First-principles data

crystal & system & functional & remark & O 1s binding energy shift without final-state effects, relative to the O average in the defect-free film [eV] & defect-induced initial-state shift in the O 1s binding energy of the same atom [eV] \\
\hline
amorphous In-Ga-Zn oxide (In:Ga:Zn = 10:1:1) & O atom (bonded to 4 In; 3.90 Å from the defect) at interstitial H (charge -1; as a hydroxyl; nearest metals In at 2.4 Å, In at 2.5 Å, In at 2.7 Å, In at 2.9 Å and Ga at 3.2 Å) & r2SCAN & not checked against measurements; a learned potential made the glass; it may ionize in a larger cell; metals trap two of the electrons, and in HSE06 such forms are almost never as stable as charge +1; includes a lasting rearrangement of the glass; without the cell's charged background, about 0.2 eV higher per unit of positive charge; with the core hole its sign may differ & 0.39 & -0.09 \\